Simulation summary

- InGa3O6 (Cm, No. 8): DFT (LDA) V/N 11 Å³/atom
- CdMgSSe (P3m1): DFT-PBE V/N 26 Å³/atom
- WTaS2Se2 (P3m1, No. 156): PBE+D3(BJ) mass density 8.400 g cm⁻³, average nearest-neighbour interatomic distance 2.479 angstrom, unit-cell edge length a 3.290 angstrom, lattice parameter c 12.38 angstrom, ⟨d_NN⟩ (Ta site, 6-fold coordination) 2.514 angstrom
- CuSe2NbO7 (Cmcm, No. 63): LDA+U harmonic average of the effective mass of holes over crystal directions 2.258 m_0
- Ge2HfTiO6 (Fm-3m, No. 225): PET-OMAD-S (machine-learned potential) V/N 12 Å³/atom
- Rb2SiF6 (Fm-3m), -0.5% uniaxial strain along [111]: vdW-DF computed band gap 7.2 eV
- H2Se (P4_2nm, No. 102): rev-vdW-DF2 electron effective mass 0.28 m_0
- RbNa5S6 (Amm2, No. 38), +3% biaxial strain in the (010) plane: PET-OMat-S+D3(BJ) (machine-learned potential) V/N 24 Å³/atom
- CoSi (P6_3/mmc, No. 194): DFT (LDA) D(E) averaged from about 0.2 eV below to about 0.2 eV above E_F 0.487 states/eV per atom, mean carrier speed at the Fermi energy 5.485 10⁵ m/s
- GeSi11 (Cm, No. 8), +1.2% biaxial strain in the (001) plane: PET-MAD-S 1.6 (machine-learned potential) V/N 21 Å³/atom
- Ge2SSe, 2D sheet, +2.4% biaxial strain in its plane: revTPSS (remark: doubtful) electron effective mass 0.23 m_0
- wurtzite InSb (P63mc), +1% biaxial strain in the (10-10) plane: PET-MAD-S 1.6 (machine-learned potential) wavenumber of the lowest-lying optical phonon at the Brillouin zone centre (negative if imaginary) 34.64 cm⁻¹
- Ta2VCN2 (Pm, No. 6): MACE-MPA-0 (machine-learned potential) incompressibility 215 GPa
- CrFe2 (Fmmm, No. 69): DFT-PBEsol computed band gap 0.0 eV
- Ge2InGaTe5 (P3m1, No. 156), at 2 GPa: rVV10 volume change -4.826 %
- Ga3PAs2 (P6_3mc, No. 186): PET-OMat-S+D3(BJ) (machine-learned potential) V/N 22 Å³/atom
- Y2Mn2O7 (Fd-3m): DFT-r2SCAN computed band gap 1.5 eV
- Cs2NaCoF6 (R-3m), -0.5% biaxial strain in the (0001) plane: DFT-PBEsol V/N 17 Å³/atom
- CoCu5Sn6 (P-3m1, No. 164), -2% uniaxial strain along [1-100]: DFT-PBE D(E) averaged from about 0.4 eV below to about 0.4 eV above E_F 0.451 states/eV per atom, total energy per atom referenced to zero strain 1.872 meV per atom, σ_uniaxial (tensile > 0) -1.486 GPa
- TiSiO4 (Cmmm): LDA+U incompressibility 276 GPa
- Mo3WSe8 (Pmm2, No. 25), +0.75% biaxial strain in the (010) plane: GFN1-xTB (tight binding) harmonic average of the effective mass of holes over crystal directions 0.936 m_0, total energy per atom referenced to zero strain 1.094 meV per atom, ⟨σ_∥⟩ (tension positive) 1.187 GPa
- InGa2As2Sb (P3m1, No. 156): PBE+D3(BJ) (remark: doubtful) D(E) averaged from about 0.2 eV below to about 0.2 eV above E_F 0.021 states/eV per atom
- Sc2AlN3 (P4/mmm): PET-MAD-S 1.6 (machine-learned potential) V/N 10 Å³/atom
- cubic K2SeBr6 (Fm-3m): DFT-PBE E_form -1.0 eV/atom
- rocksalt SnTe (Fm-3m, No. 225), +2% biaxial strain in the (110) plane: PET-MAD-S 1.6 (machine-learned potential) total energy per atom referenced to zero strain 5.541 meV per atom, ⟨σ_∥⟩ (tension positive) 1.338 GPa
- PbZn2PSb (P4mm, No. 99): DFT-PBEsol V/N 24 Å³/atom
- MoWO6 (P4mm): DFT-HSE06 computed band gap 1.2 eV
- MgCdZn2O4 (P3m1, No. 156), +1.5% biaxial strain in the (0001) plane, other dimensions held: PBE+D3(BJ) electron effective mass 0.17 m_0
- Pt2SSe (P-6m2, No. 187): DFT-PBE wavenumber of the lowest-lying optical phonon at the Brillouin zone centre (negative if imaginary) 39.46 cm⁻¹
- FeMnO3 (R-3, No. 148): DFT-PBE mass density 5.277 g cm⁻³, average nearest-neighbour interatomic distance 1.932 angstrom, unit-cell edge length a 4.980 angstrom, lattice parameter c 13.96 angstrom, ⟨d_NN⟩ (Mn site, 6-fold coordination) 1.955 angstrom; vs expt.: FeMnO3 (bixbyite, Ia-3): density = 5.032 g/cm³ (X-ray)
- NbWS2Se2 (P3m1, No. 156): rev-vdW-DF2 V/N 20 Å³/atom
- Zn2In2O5 (P63/mmc): rSCAN harmonic average of the effective mass of holes over crystal directions 2.399 m_0